DFT results

formula	case	functional	remark	kinetic energy of the atoms that stay (at the run's end, after 105 fs) [eV]	gain in potential energy (at the run's end, after 105 fs) [eV]	energy carried off by the damping that stands for the surrounding solid (at the run's end, after 105 fs) [eV]
clean (100)-oriented tungsten surface	one impact of a neutral 25 eV He atom, incident along the normal, on a line that passes 1.08 Å from W at the top and 1.44 Å from W 1.5 Å below the top, slab at 0 K	r2SCAN molecular dynamics	one trajectory, not a mean	1.52	2.67	0.30